First-principles data

Compound	Symmetry	Case	Theory	Remark	Result
zinc-blende BeSe	F-43m	+3% biaxial strain in the (001) plane, other dimensions held	DFT (r2SCAN)	-	E(ε) − E(0) 16.81 meV/atom; mean in-plane stress (negative in compression) 4.981 GPa
Rb2TeBr3Cl3	Cm	-	HSE12	-	computed lowest direct band-gap energy E_dir 3.535 eV
ScVO2Cl2	Pmm2	-	r2SCAN+D3(BJ)	-	largest local magnetic moment (spin contribution) 1.653 μ_B; ScOCl–VOCl mixing energy (Pmmn endmembers as reference) 20.28 meV/atom
Ti2Ni3	C2/m	on the lattice of Ti2Au3	DFT (r2SCAN)	without LO-TO splitting	top zone-centre optical mode 179 1/cm
MgBi2Te4	R-3m	+2.4% shear strain between [0001] and [1-100]	rVV10	-	computed Eg 0.45 eV
Sn2Ge2SeTe3	R3m	-	hybrid DFT (HSE06)	-	computed lowest direct band-gap energy E_dir 0.671 eV; harmonic average of the effective mass of holes over crystal directions 0.310 m₀
Ba3Ca3SeS5	Cm	-	r2SCAN+D4	-	computed Eg 2.43 eV
ScBiO4	Cmmm	-	DFT-PBEsol	without LO-TO splitting	top zone-centre optical mode 667 1/cm
Ta6CN2	P-31m	-	DFT-PBEsol	-	volume 13.3 A^3/atom
GaAlN2	Pmn21	-	DFT (r2SCAN)	-	volume 10.9 A^3/atom
MgTi2Ir3	P4/mmm	-	r2SCAN+D3(BJ)-ATM	-	density of states N(E) averaged over approximately EF ± 0.2 eV 0.538 states/eV per atom
Ca2Mn2Rh2AsP3	C2	-	DFT-PBEsol	doubtful: it relaxed to a cell whose proportions differ from the given one's by over 8%	polycrystalline P-wave velocity 5.930 km s⁻¹; polycrystalline transverse sound velocity 3.573 km s⁻¹; Debye temperature from elastic constants 472.1 K
La3As2Sb	P-3m1	-	DFT (r2SCAN)	-	density 6.037 g/cm3; average nearest-neighbor distance ⟨dNN⟩ 3.138 Å; a-axis length 4.461 Å; length of lattice vector c 10.99 Å; average distance from the Sb site to its 6 nearest neighbors 3.245 Å
Bi3SbSe3Te3	R3m	-	PET-MAD-S 1.6+D3(BJ) (machine-learned potential)	-	volume 31.1 A^3/atom
Zn6S3SeTe2	P3m1	-	DFT-PBEsol	-	formation enthalpy -0.60 eV per atom
BaSrLa4Ca2O10	I422	-	HISS	-	computed Eg 5.17 eV
InAl5As3P3	P3m1	-3% biaxial strain in the (0001) plane	PET-OMAD-S (machine-learned potential)	-	E(ε) − E(0) 20.20 meV/atom; mean in-plane stress (negative in compression) -5.002 GPa
Sr3OS2	P-3m1	-	MS2	-	harmonic average of the effective mass of holes over crystal directions 0.632 m₀
AgBiOSe	P4/nmm	-	SevenNet-l3i5+D3(BJ) (machine-learned potential)	without LO-TO splitting	top zone-centre optical mode 431 1/cm
Rb5AuI4	I4/mmm	-	DFT-PBEsol	-	elastic stiffness constant C13 2.80 GPa; elastic stiffness constant C33 27.15 GPa; elastic stiffness constant C44 2.70 GPa; νH 0.295; polycrystalline P-wave velocity 2.123 km s⁻¹; polycrystalline transverse sound velocity 1.145 km s⁻¹
TiAg2Au	I4/mmm	-	DFT (r2SCAN)	doubtful: it relaxed to a cell whose proportions differ from the given one's by over 8%	formation enthalpy -0.06 eV per atom
Ca2ThTe2S2	Cmmm	-	SevenNet-0 (machine-learned potential)	-	formation enthalpy -1.72 eV per atom
Ba2Mg3Ge	R-3m	-	DFT (r2SCAN)	-	volume 30.1 A^3/atom
MgZn5Te6	P-31m	-	DFT-PBEsol	-	formation enthalpy -0.24 eV per atom